DFT results

proton bound to O at the 180° domain wall on (100) in tetragonal BaTiO3, coherently strained on SrTiO₃, defect in the +1 charge state at (0.5, 0, 0.5) of the non-polar reference cell, areal defect density on the wall 1/65 Å⁻², flat-wall migration by r2SCAN+rVV10 (remark: not checked against measurements; the path didn't fully converge; uncorrected for its images' field, which can attract the wall) => domain-wall step barrier through the defect, easier direction 0.397 eV, energy barrier for the domain wall to step through the defect in the harder direction 0.397 eV, overall activation energy for the domain wall to cross the defect, easier direction 0.397 eV, overall DW propagation barrier across the defect site (harder direction) 0.397 eV
a proton bound to O at the 180° domain wall on (11-20) in R3c LiTaO3, the Y wall, charge +1, defect at (0.625, 0.875, 0.25) of the non-polar parent's rhombohedral cell, one defect per 81 Å² of wall by r2SCAN+rVV10 (remark: not checked against measurements; the defect changes its form as the wall passes; uncorrected for its images' field, which can attract the wall) => domain-wall step barrier through the defect, easier direction 0.091 eV, energy barrier for the domain wall to step through the defect in the harder direction 0.140 eV, overall activation energy for the domain wall to cross the defect, easier direction 0.533 eV, overall DW propagation barrier across the defect site (harder direction) 0.595 eV
N dopant on the O site at the 180° (010) domain wall in orthorhombic Pca2_1 HfO₂, Pbca-type wall (tetragonal X_2⁻ mode changes sign, polar layers in register), net charge -1, defect at fractional position (0.25, 0.75, 0.25) of the nonpolar parent, O site with CN = 3, wall area 53 Å² per defect, wall migration by the shift-across path (O crosses the cation plane) by HSE06 on r2SCAN+rVV10 geometries (remark: not checked against measurements; uncorrected for its images' field, which can attract the wall) => domain-wall step barrier through the defect, easier direction 0.926 eV, energy barrier for the domain wall to step through the defect in the harder direction 0.984 eV, overall activation energy for the domain wall to cross the defect, easier direction 0.991 eV, overall DW propagation barrier across the defect site (harder direction) 1.033 eV
Ca in place of Hf at the 180° domain wall on (010) in polar orthorhombic (Pca21) Hf0.5Zr0.5O2, with the tetragonal pattern reversed and the polar layers in register, which is locally Pbca, cations ordered in planes that alternate along c, charge -2, defect at (0, 0, 0) of the non-polar parent's cell, one defect per 53 Å² of wall, wall moving with oxygen crossing the cation plane by HSE06 on r2SCAN+rVV10 geometries (remark: not checked against measurements; uncorrected for its images' field, which can attract the wall) => domain-wall step barrier through the defect, easier direction 1.000 eV, energy barrier for the domain wall to step through the defect in the harder direction 1.036 eV, overall activation energy for the domain wall to cross the defect, easier direction 1.000 eV, overall DW propagation barrier across the defect site (harder direction) 1.036 eV